First-principles data

- Si$_{0.5}$Ge$_{0.5}$(100) (2×1) reconstruction with one H on each atom of the dimers, etch step H2O2(g) → H2O (near the surface, with no covalent bond to it) + O (on the site's own Si and its neighbour Ge), with the surface's Si-Ge (the named bond) parted (the first reaction of H2O2 near the Si-Ge dimer bond of (*Ge)(*GeH)(*Si)SiH), 1.22 nm² cell, Si site starting with bonds of 1.49 Å to H, 2.36 Å to another Si, and 2.40 and 2.45 Å to Ge: HSE06-D3(BJ)//r²SCAN+rVV10 (remark: not checked against measurements; one random arrangement of the alloy) E$_{ads}$ before reaction (negative = bound) -0.22 eV, ΔE from the separated reactants to the product -4.62 eV